| Compound | Space group | System | Functional | Remark | Result | lab value |
|---|---|---|---|---|---|---|
| sodium nitride | Pnma | - | r²SCAN, quasi-harmonic to first order | - | mean linear thermal expansion at 300 K by r2SCAN 41.7 10⁻⁶/K; mean Grüneisen parameter at 300 K by r2SCAN 1.09; thermal pressure coefficient at 300 K by r2SCAN 2.32 MPa/K | - |
| Zr$_2$CuSb$_3$ | P2$_1$/m | - | r2SCAN meta-GGA | - | net magnetic moment 0.00 μB per atom | - |
| (0001) AlSi$_2$As surface | R3m | - | r2SCAN meta-GGA | may be polar | surface energy 1.22 J/m² | - |
| Zn$_4$SeS$_3$ | R3m | - | HSE06 hybrid DFT | - | volume 20.7 Å³ per atom | - |
| Hf$_2$Zr$_2$CuAu | Cmmm | - | r2SCAN meta-GGA | - | net magnetic moment 0.00 μB per atom | - |
| Na$_2$MgSiS$_4$ | Pc | - | r²SCAN+rVV10 | - | volume 21.6 Å³ per atom | - |
| Ti2CH2 | P-3m1 | spin-orbit: if heavy | phonons alone in r²SCAN, at 300 K | - | phonon-limited resistivity at 300 K in r2SCAN, with any correction for spin-orbit coupling 8.02 μΩ cm; mean free path of electrons at 300 K in r2SCAN, with any correction for spin-orbit coupling 24.9 nm | - |
| SrCeV2O8 | P21/c | - | r²SCAN+U | - | volume 13.4 Å³ per atom | - |
| Ru$_2$InP | Pmmn | - | r2SCAN meta-GGA | - | formation energy -0.45 eV per atom | - |
| (011) Na$_2$Sn$_2$S$_3$ surface | Cm | - | r²SCAN+rVV10 | - | surface energy 0.39 J/m² | - |
| SnGeSe2 | R3m | - | HSE06+D3 | - | theoretical band gap 0.40 eV | - |
| Nb3VO6 | C2221 | - | r²SCAN+U | the magnetic order is undecided | net magnetic moment 0.20 μB per atom | - |
| Si$_3$PON$_5$ | Pc | - | r2SCAN meta-GGA | - | volume 11.5 Å³ per atom | - |
| (110) P$_4$O$_6$Se surface | P2$_1$/c | - | r²SCAN+rVV10 | - | surface energy 0.15 J/m² | - |
| normal spinel magnesium gallate | - | temperature: 300 | r2SCAN meta-GGA | - | lattice thermal conductivity in its best direction at 300 K by the Boltzmann equation in r2SCAN 22.45 W/(m K); mean lattice thermal conductivity with one isotope of each element at 300 K by the Boltzmann equation in r2SCAN 22.74 W/(m K); share of the heat-carrying phonons' scattering that is by four-phonon collisions at 300 K by the Boltzmann equation in r2SCAN 2.9 %; free path beyond which half of the heat is carried at 300 K by the Boltzmann equation in r2SCAN 151.2 nm; lattice thermal conductivity along a at 300 K by the Boltzmann equation in r2SCAN 22.45 W/(m K); lattice thermal conductivity along b at 300 K by the Boltzmann equation in r2SCAN 22.45 W/(m K) | thermal conductivity 16.26 W/(m K) (spinel, single crystal, 298 K) |
| alpha-MoO3 | Pnma | - | r²SCAN+U | - | shear modulus 39 GPa; Young's modulus 90 GPa | - |
| silicon carbide | P$\bar{3}$m1 | - | r2SCAN meta-GGA | - | formation energy -0.10 eV per atom | SiC (phase not stated): formation enthalpy -15 kcal/mol (298 K) |
| NaTl$_2$ScF$_6$ | Fm$\bar{3}$m | - | r2SCAN meta-GGA | - | density 6.22 g/cm³; energy above competing phases -32 meV/atom; cohesive energy 4.57 eV/atom | - |
| BeAl2SiO6 | P-1 | temperature: 300 | r2SCAN meta-GGA | - | lattice thermal conductivity in its best direction at 300 K by the Boltzmann equation in r2SCAN 34.13 W/(m K); mean lattice thermal conductivity with one isotope of each element at 300 K by the Boltzmann equation in r2SCAN 30.50 W/(m K); share of the heat-carrying phonons' scattering that is by four-phonon collisions at 300 K by the Boltzmann equation in r2SCAN 2.6 %; free path beyond which half of the heat is carried at 300 K by the Boltzmann equation in r2SCAN 80.9 nm; lattice thermal conductivity along a at 300 K by the Boltzmann equation in r2SCAN 25.17 W/(m K); lattice thermal conductivity along b at 300 K by the Boltzmann equation in r2SCAN 33.60 W/(m K) | - |
| MgAl2SnP4 | I-4 | - | r2SCAN meta-GGA | - | formation energy -0.57 eV per atom | - |
| Li3CaY12O12N4 | Im-3m | - | r2SCAN meta-GGA | - | volume 13.4 Å³ per atom | - |
| (10$\bar{1}$3) TiSi$_{15}$C$_{16}$ surface | P3m1 | - | r2SCAN meta-GGA | may be polar | surface energy 3.20 J/m² | - |
| CuIn$_5$Se$_8$ | P$\bar{4}$2m | - | r²SCAN+rVV10 | - | density 5.48 g/cm³; energy above competing phases 1 meV/atom; cohesive energy 3.42 eV/atom | - |
| Cu$_6$HfTaTe$_7$I | R3m | temperature: 300, bands: hse06, carriers: electrons, doping: 19 | AMSET without the carriers' screening of phonons (r²SCAN's bands fitted to HSE06's, with spin-orbit coupling) | - | mobility of electrons at 300 K by AMSET 34 cm²/(V s); mobility of electrons at 300 K by AMSET along the second-best axis 33 cm²/(V s); share of polar phonons in the pure crystal's scattering of electrons at 300 K 73 %; rate at which polar phonons scatter electrons in the pure crystal at 300 K 19.9 per ps; mobility with 10¹⁹ electrons per cm³ at 300 K by AMSET 16 cm²/(V s); conductivity with 10¹⁹ electrons per cm³ at 300 K by AMSET 26 S/cm | - |
| Ca$_6$La$_6$ScGa$_6$Al$_6$Hf$_6$SbO$_{48}$ | R$\bar{3}$ | - | HSE06, with a core hole | - | range of the O 1s binding energies over the sites in HSE06 0.52 eV | - |
| HgTe3 | Im-3m | (310) surface | r²SCAN+rVV10 | - | surface energy 0.39 J/m² | - |
| Sr$_2$Ag$_4$Nb$_3$O$_{10}$ | Cmmm | - | r²SCAN+rVV10 | - | net magnetic moment 0.00 μB per atom | - |
| CsAgCuTaTe$_4$ | Pma2 | - | Boltzmann equation in the hybrid HSE06 | - | share of the lattice thermal conductivity that is tunnelling between modes at 300 K by the Boltzmann equation in HSE06 13.68 %; ratio of the best direction's lattice thermal conductivity to the worst's at 300 K by the Boltzmann equation in HSE06 4.61; lattice thermal conductivity in its worst direction at 300 K by the Boltzmann equation in HSE06 0.13 W/(m K); mean width of the phonons, as a share of their frequency, at 300 K by the Boltzmann equation in HSE06 4.16 %; mean lattice thermal conductivity in HSE06 at 300 K 0.44 W/(m K) | - |
| HgTe$_2$ | P$\bar{4}$2$_1$m | - | HSE06 hybrid DFT | - | theoretical band gap 1.05 eV | - |
| InGaTe$_2$ | Pm | - | AMSET without the carriers' screening of phonons (r²SCAN's bands fitted to HSE06's, with spin-orbit coupling) | - | mobility of electrons at 600 K by AMSET 123 cm²/(V s); Seebeck coefficient with 10¹⁹ electrons per cm³ at 600 K by AMSET -313 μV/K; mobility of electrons at 600 K by AMSET along the second-best axis 119 cm²/(V s); rate at which polar phonons scatter electrons in the pure crystal at 600 K 44.8 per ps; share of polar phonons in the pure crystal's scattering of electrons at 600 K 88 %; conductivity with 10¹⁹ electrons per cm³ at 600 K by AMSET 147 S/cm | - |
| SrLaAgTe$_3$ | Pnma | - | r²SCAN+rVV10 | - | net magnetic moment 0.00 μB per atom | - |
| (10$\bar{1}$1) MgHf$_3$B$_8$ surface | P6/mmm | - | r2SCAN meta-GGA | - | surface energy 3.09 J/m² | - |